Calculated properties

We ran HSE06+D3(BJ) on 2H-GaCuO$_{2}$ [P6$_{3}$/mmc, No. 194] ((0001) plane strained biaxially by -0.8%) and found that its computed E$_{gap}$ is 2.26 eV. Experiment gives unstrained GaCuO2 (phase not stated) an optical gap of 3.6 eV (direct absorption edge, at F and L points).

We ran PBEsol on trigonal Mo$_{2}$W$_{2}$TaC$_{5}$ [P3m1, No. 156] (applied [1-100]–[0001] shear of +4.5%) and found that its DOS within ~0.2 eV of E$_{F}$ is 0.294 states/eV per atom.

When orthorhombic NbBiLi$_{2}$O$_{6}$ [Amm2, No. 38] (under uniaxial strain of +1.5% in the [010] direction) is calculated with PBEsol, the energy relative to the unstrained structure is 0.819 meV atom⁻¹ and the uniaxial tensile stress (negative in compression) is 1.139 GPa.

When monoclinic HfGeSiO$_{6}$ [P2, No. 3] is calculated with SCAN, the conduction-band effective mass is 0.62 m0.

When CdHg4SeTe4 [R-3m] is calculated with PBEsol+SOC (remark: doubtful), the DOS within ~0.2 eV of E$_{F}$ is 0.525 states/eV per atom.

We ran PBEsol on Pb3S2Se [I4/mmm] (+1% uniaxial strain along [001]) and found that its energy relative to the unstrained structure is 1.126 meV atom⁻¹ and its uniaxial tensile stress (negative in compression) is 1.323 GPa.

When tetragonal Ti$_{2}$LaKO$_{6}$ [P4/mmm, No. 123] ((001) plane strained biaxially by -2.4%) is calculated with PBE, the lattice parameter a is 3.839 Å, the lattice constant c is 8.042 Å, the mass per unit volume is 5.180 g/cm3, the mean nearest-neighbor separation is 2.100 Å, the shortest La–neighbor distance in the first coordination shell is 2.667 Å and the distance from lanthanum to the furthest atom in its first coordination sphere is 2.715 Å.

When orthorhombic ordered WTiSi$_{1.5}$Ge$_{0.5}$ [Pmm2, No. 25] ((010) plane strained biaxially by -2%) is calculated with SCAN, the DOS within ~0.2 eV of E$_{F}$ is 0.319 states/eV per atom.

When tetragonal MoO$_{2}$ [P4$_{2}$/mnm, No. 136] (at the lattice parameters of VO$_{2}$) is calculated with LDA, the mean nearest-neighbor separation is 1.839 Å and the avg. NN distance at the Mo site (6 neighbors) is 1.899 Å.

When orthorhombic BN [Fmm2, No. 42] ((010) plane strained biaxially by +2.4%) is calculated with rev-vdW-DF2, the lowest optical phonon frequency at Γ (imaginary shown as negative) is 751.2 1/cm.

We ran PBEsol on In2GaAlN4 [P-4m2] and found that its V/N is 13.0 Å³/atom.

When hexagonal CuCo [P-6m2, No. 187] is calculated with PBEsol, the bulk modulus B is 192 GPa.

We ran PET-OMat-S (machine-learned potential) on rhombohedral TiLiC$_{2}$O$_{6}$ [R32, No. 155] and found that its V/N is 10.3 Å³/atom.

When rhombohedral Al$_{3}$ScO$_{6}$ [R3, No. 146] (under uniaxial strain of +1.2% in the [0001] direction) is calculated with rigid-ion Morse (force field), the lowest optical phonon frequency at Γ (imaginary shown as negative) is 230.7 1/cm.

We ran PBEsol on wurtzite BeSe [P63mc] and found that its bulk modulus B is 79 GPa. In the lab, BeSe (zincblende, F-43m) shows a bulk modulus of 92 GPa.

When orthorhombic ordered PtGe$_{0.5}$Si$_{0.5}$ [Pmma, No. 51] ((001) plane strained biaxially by -1.5%) is calculated with PBE, the DOS within ~0.2 eV of E$_{F}$ is 0.175 states/eV per atom, the energy relative to the unstrained structure is 5.069 meV atom⁻¹ and the average in-plane normal stress (+ tensile, − compressive) is -3.628 GPa.